First-principles data

gaseous RuOI2, name: diiodooxoruthenium / ωB97M-V without VV10//ωB97X-D3(BJ) (remark: a ground state's spin is unsure) / μ 0.26 D
monoclinic HfO2 (P2_1/c, no. 14), nitrogen on the oxygen site, charge +2, spin 1/2, on the O site with 3 Hf at a mean 2.08 Å, about C1 symmetry, nucleus: O with 3 Hf at 2.06 to 2.15 Å, 2.6 Å from the atom with the most spin / r2SCAN on HSE06 geometries (remark: in a test radical the isotropic part was over 25% off the all-electron value) / ¹⁷O isotropic hyperfine coupling constant -8.42 MHz / ¹⁷O axial hyperfine parameter b with A∥ = a + 2b -6.17 MHz